According to r2SCAN, Mg-doped Cu Σ5 (210)[001] symmetric tilt grain boundary (fcc) (one solute atom per 0.86 nm²) (remark: this method missed its lab check) has a segregation energy at the most stable site, relative to a substitutional site in bulk Cu (negative = favorable segregation) of -0.58 eV.